## Ru<sub>2</sub>Al<sub>3</sub> in #139, Li-on-Ru substitution (Li<sub>Ru</sub>), Δμ<sub>i</sub> ≤ 0 and vacancy E<sub>f</sub> ≥ 0 as the only bounds on the rich limits, no limits from other compounds
optB86b-vdW on r²SCAN geometries results
remark: not checked against measurements
Li impurity formation energy in the Ru-rich limit, referenced to bulk Li: 1.41 eV
Li impurity formation energy in the Al-rich limit, referenced to bulk Li: -0.27 eV

## (111) face of bare aluminum, ordered monolayer of the carboxylic acid C12H24O2 (R-COOH → RCOO* + ½ H2, R = undecyl), surface density 3.63 molecules per nm², 1 in each cell
optB88-vdW on rev-vdW-DF2 geometries results
remark: this kind of calculation missed its lab check; such changes were mostly too negative; noisy by about 0.05 eV; a thicker slab binds a little more weakly
work function shift relative to the uncoated surface: -1.34 eV

## Sr-doped t-HfO<sub>2</sub> (P42/nmc) with 3.12% cation substitution, 1.56% charge-compensating and 3.12% uncompensated O vacancies per O site, zero external stress, random alloy modelled by one Hf<sub>31</sub>SrO<sub>61</sub> SQS
r²SCAN+rVV10 results
remark: not checked against measurements; the tetragonal cell is distorted, and is tetragonal only on average
B<sub>H</sub>: 213 GPa
modulus of rigidity (Hill average): 84 GPa

## cobalt metal in #194, P diffusing interstitially, ferromagnetic state, along the fastest diffusion direction, which lies in the (001) plane, at 1 bar PH<sub>3</sub> and 1 bar H<sub>2</sub>, dilute-solution approximation, ignoring compound formation
r²SCAN + harmonic transition-state theory on rescaled RPBE geometries and vibrations results
remark: not checked against measurements; this functional tends to overestimate metals' moments
log10 P (permeability in atoms/m/s, T = 100 °C): -9.4
log10 P (permeability in atoms/m/s, T = 400 °C): 5.3
log10 P (permeability in atoms/m/s, T = 800 °C): 12.4